Calculated properties

Formula & Space group & Case & Theory & Result \\
\hline
RhPt$_{3}$ & Pm-3m & - & DFT-PBEsol & density of states within about 0.2 eV of the Fermi level 1.765 states/eV per atom; mean Fermi velocity 3.561 10⁵ m/s \\
K$_{2}$ZnSi$_{2}$O$_{6}$ & C222$_{1}$ & - & RS-DDH & calculated widest gap near the Fermi level 7.850 eV; calculated gap between filled and empty levels 7.850 eV \\
Mg$_{3}$Sc$_{4}$Cu & P4/mmm & neutral Mg vacancy (V$_{\mathrm{Mg}}$) (12-fold site), 32-atom simulation cell & DFT-PBEsol & density of states within about 0.4 eV of the Fermi level 1.154 states/eV per atom \\
Cs$_{3}$AuGe$_{4}$ & Pmmn & (100) slab, film 17.8 angstroms in thickness & HISS & electron affinity 1.96 eV \\